With r²SCAN+rVV10, we obtain for an O atom (bonded to Ru; one of 3 alike) of intact adsorbed RuO4 on fluorinated wurtzite ZnO(10-10) (F coverage 11.9 nm⁻²) (areal coverage of 0.75 per square nanometer) (remark: the surface is metastable, as it has a lower form) a bond length O-Ru of 1.67 Å and a height above the adsorbate-free surface's top heavy atom of 2.0 Å.

With r²SCAN+rVV10, we obtain for an O atom (in O2Ru; bonded to Ru, and to 3 W of the surface) of reacted RuO4 (split into O2Ru (on W) and 2 × O (on W)) on W(110)-(2×1) with 0.5 ML of O in threefold hollow sites (areal coverage of 0.88 per square nanometer) (remark: other products may be lower) a bond length O-Ru of 2.12 Å, a shortest bond length O-W (to the surface) of 2.08 Å, a longest bond length O-W (to the surface) of 2.15 Å and a height above the adsorbate-free surface's top heavy atom of 0.2 Å.

With r²SCAN+rVV10, we obtain for an O atom (bonded to Ru, and to Ta of the surface; one of 4 alike) of intact adsorbed RuO4 on distorted cubic TaN(100) without adsorbates (areal coverage of 0.65 per square nanometer) (remark: the thin slab distorts; the surface is metastable, as it has a lower form; partly dissociated, with a bond stretched by over 18%; may be in another magnetic state; a bond of the surface opens) a bond length O-Ru of 2.06 Å, a bond length O-Ta (to the surface) of 1.81 Å and a height above the adsorbate-free surface's top heavy atom of 1.7 Å.